| compound | system | functional | remark | isotropic ⁶⁹Ga hyperfine coupling a [MHz] | axial ⁶⁹Ga hyperfine coupling b (A∥ = a + 2b) [MHz] |
|---|---|---|---|---|---|
| GaN | pair made of a Fe dopant on a Ga site and a Be dopant on a Ga site, charge 0, spin 3, about C1 symmetry, nucleus: Ga with 4 N at 1.93 to 1.95 Å, 4.5 Å from the atom with the most spin | hybrid DFT (HSE06) | a state with opposed spins is lower; not HSE06's ground state; the isotropic part lacks core polarization | -16.1 | 0.16 |